Simulation summary

According to vdW-DF2, BeHgZn2S4 in R3m, no. 160 has an electron band mass of 0.16 m₀.

According to HSE06+D3, a sheet of ZnTe in R-3m (3 layers) has an electron band mass of 0.11 m₀.

At the DFT (r2SCAN) level, Rb4HfTe4 in I-42m, no. 121 shows an electron band mass of 0.96 m₀.

At the DFT (PBEsol) level, Hg4TeSO8 in P2, no. 3 shows an electron band mass of 0.31 m₀.